Calculated properties

Within PBEsol+D3(BJ), tetragonal Al2TeSe4 (I4/m, No. 87) (ε = -3% along [110], all other strain components zero) is found to have an energy relative to the unstrained cell of 5.113 meV/atom and a uniaxial stress, positive in tension of -2.442 GPa.

tetragonal ordered In0.5Al0.5Sb0.25As0.75 (P-4m2, No. 115) (under uniaxial strain of -1.5% in the [001] direction) was studied in r²SCAN+SOC, where its energy relative to the unstrained cell equals 1.075 meV/atom and its uniaxial stress, positive in tension equals -0.833 GPa.